## OH⁻-induced splitting of SiF₃-N(CH₃)SiH₃ (SiCN model cluster) at its Si–N bond under aqueous conditions, 3 extra explicit H2O, [etchant] = 1 M, associative pathway
LC-ωPBE-D3(BJ)/SMD//B3LYP-D4 results
remark: this method missed its lab check
ΔGPC relative to isolated reactants (T = 25 °C): -95.0 kJ mol⁻¹

## polar orthorhombic (Pca21) Hf0.5Zr0.5O2 with N on 3.12% of the anion sites and compensating vacancies on 1.56% of the O sites, clamped to the polar phase's (001) plane at -2% biaxial strain, in its own lowest orientation, one quasi-random Hf16Zr16O61N2 cell
GGA-PBEsol results
remark: not checked against measurements
energy referenced to the polar Pca21 film: -25.6 meV per formula unit

## CH2CH(CH)O adsorbed on Rh(100)
RPBE//rev-vdW-DF2 results
remark: the same calculation in rev-vdW-DF2 missed its lab check
reaction energy to form it from the gases CH₄, H₂O and H₂: 4.63 eV

## h-BN (P6₃/mmc), nitrogen-site vacancy neighboring a substitutional aluminum impurity at the boron site (VN–AlB), at the measured lattice, charge 0, spin 1/2, about C2 symmetry, nucleus: N with 3 B at 1.45 Å, 3.13 Å from the atom with the most spin, mean of 2 alike
HSE results
¹⁴N isotropic hyperfine coupling constant: 1.79 MHz
¹⁴N anisotropic hyperfine constant b (A∥ = a + 2b): 0.52 MHz
¹⁴N NQCC: -0.07 MHz
net spin within the atom's Voronoi cell: 0.010 electrons
atomic s spin population ρs (PAW sphere): 0.001 electrons
p-orbital spin population in the atom's PAW sphere: 0.005 electrons

## clean InSb(110) surface, neutral Ge atom on In's site, 1.80 nm² simulation cell
r2SCAN+rVV10 results
remark: this method missed its lab check
segregation energy, 6th atomic layer → first (top) atomic layer (negative = favourable): -0.37 eV
ΔE_seg from layer 6 to layer 2, negative when the atom prefers layer 2: -0.12 eV
total-energy difference E_3rd layer − E_6th layer: -0.08 eV
E_seg(6→4), negative = favourable: 0.00 eV

## In-Ga-Zn oxide (amorphous, 4:1:1 metal atomic ratio), In atom (bonded to 6 O at 2.08 to 2.39 Å), defect-free quenched configuration #5
r²SCAN results
remark: such values missed their lab check, which had only other elements; a learned potential made the glass
¹¹⁵In C_Q: 185 MHz
electric field gradient asymmetry parameter: 0.35

## ferroelectric orthorhombic HfO₂, interstitial hydrogen neighboring a substitutional titanium impurity at the hafnium site (Hᵢ–Ti_Hf), charge 0, spin 1/2, about C1 symmetry, nucleus: O with 1 Ti at 2.08 Å and 3 Hf at 2.12 to 2.22 Å, 2.08 Å from the atom with the most spin
DD-PBE0 on HSE06 geometries results
remark: the electron may be partly the host's own
isotropic ¹⁷O hyperfine constant A_iso: 2.76 MHz
¹⁷O dipolar hyperfine coupling T (A∥ = a_iso + 2T): -2.32 MHz
¹⁷O quadrupolar coupling constant CQ: -1.07 MHz
net spin within the atom's Voronoi cell: 0.017 electrons

## RuF₅* + H* → RuF₄* + HF* on Ru(0001) predosed to 11.8 H per nm², periodic surface cell of 1.02 square nanometres
rev-vdW-DF2 results
remark: this method missed its lab check on clean surfaces' barriers; only an estimate, as no saddle converged
barrier height from the separately adsorbed reactants: 1.57 eV

## α-quartz SiO₂ (P3₂21), interstitial copper neighboring a substitutional carbon impurity at the oxygen site (Cuᵢ–C_O), net magnetization 1 μB (q = -2), 0 μB (q = -3), metastable geometry for q = -3
HSE results
remark: one charge is never the lowest (negative U); an unsure charge correction; such values missed their lab check
E_rel (q = -2, from the q = -3 geometry): 1.56 eV
Huang–Rhys factor in charge state -2, starting from the geometry of charge state -3: 70
effective harmonic phonon energy of the q = -2 potential energy curve in the -2/-3 configuration coordinate diagram: 18 meV
E_rel (q = -3, from the q = -2 geometry): 1.83 eV
Huang–Rhys factor in charge state -3, starting from the geometry of charge state -2: 66
effective harmonic phonon energy of the q = -3 potential energy curve in the -2/-3 configuration coordinate diagram: 24 meV

## zinc-blende GaAs (F4̄3m), substitutional platinum impurity at the gallium site (PtGa), q = 0, S = 3/2, approximately Td symmetry
HSE results
remark: the ground state is unsure
total spin population on the As atoms: 1.57 electrons
total spin population on the Ga atoms: 0.45 electrons
total spin population on the Pt atoms: 0.98 electrons

## Zn₀.₆₇Mg₀.₃₃O (wurtzite), Sc content 12.5% of cation sites, compensating cation vacancies 6.25% of cation sites, fully relaxed, single Zn₂₃Mg₁₆Sc₆O₄₈ SQS
LDA results
remark: not checked against measurements
static dielectric constant perpendicular to c at fixed strain: 7.86
ε33^S (static): 12.64

## monoclinic ZrO2 (P21/c), Se on O's site, on the O site with 3 Zr neighbours at a mean 2.09 Å, net spin 1 μB at charge +3 and 0 μB at charge +2
HSE results
remark: it has rearranged away from the named sites; one charge is never the lowest (negative U); such barriers missed their lab check, and real ones can be far lower
classical e⁻ capture barrier (CCD curve crossing, q_initial = +3): 2.24 eV
non-radiative electron-capture barrier by Marcus theory, starting from charge state +3: 2.16 eV

## surface reaction Si₂Cl₆(a) → 2 SiCl₃(a) on Si-terminated NbSi₂ (101̄2) precovered with 16.9 Nb per square nanometre, periodic surface cell of 1.53 square nanometres
r2SCAN+rVV10//rev-vdW-DF2 results
remark: the same calculation in rev-vdW-DF2 missed its lab check on clean surfaces' barriers; the surface itself rearranges; the layer rearranges into a lower form than its reference; the layer is metastable; the clean surface's value is doubtful; only an estimate, as no saddle converged; a reactant or product has no intact minimum
transition-state energy relative to that on the clean surface, both referenced to the gas phase: -1.64 eV

## gaseous ZnCl(OtBu), name: (tert-butoxo)chlorozinc
binary-encounter-Bethe (BEB) theory on G0W0 levels//ωB97X-D3(BJ) results
remark: not checked against measurements
⟨σ_ion v⟩ for Maxwellian electrons at kT_e = 2 eV: 3.1e-16 m³/s
⟨σ_ion v⟩ for Maxwellian electrons at kT_e = 3 eV: 3e-15 m³/s
⟨σ_ion v⟩ for Maxwellian electrons at kT_e = 5 eV: 2.2e-14 m³/s
⟨σ_ion v⟩ for Maxwellian electrons at kT_e = 10 eV: 1.2e-13 m³/s

## an O vacancy near the interface of HfO2/SiO2 on Si(001), 0.8 Å into the amorphous SiO2 from interface 3, the second interface of SiO2 with HfO2, at a site bonded to 2 Hf + 1 Si, Fermi level at the VBM of Si, against O2 molecules
r²SCAN results
remark: one site in one model; the defect moves or rebonds away from this site; not converged with the cell's size; not checked against measurements
E_form(q = 0): 5.42 eV

## reactant complex of the gas-phase protolysis Rh(CH2CHCHCH2)Cp + CH3C(O)OH → Rh(CH2CHCHCH2)(CH3C(O)O) + CpH, in the singlet electronic state
ωB97X-D3(BJ) results
interatomic distance R(Rh-C) for the bond cleaved during the reaction: 2.20 angstrom
rhodium-carbon bond order from Mayer analysis for the bond that the reaction breaks: 1.98
interatomic distance R(H-O) for the bond cleaved during the reaction: 0.99 angstrom
hydrogen-oxygen bond order from Mayer analysis for the bond that the reaction breaks: 0.90
distance between the Rh and O atoms that become bonded in the reaction: 3.45 angstrom
Mayer bond index of the Rh-O bond that the reaction creates: 0.00